Calculated properties

In$_2$Ca in P6$_3$/mmc, No. 194, +0.5% biaxial strain in the (10-10) plane / PET-OMat-S (machine-learned potential) / energy relative to the unstrained structure 0.303 meV per atom / mean in-plane normal stress in the tension-positive convention 0.349 GPa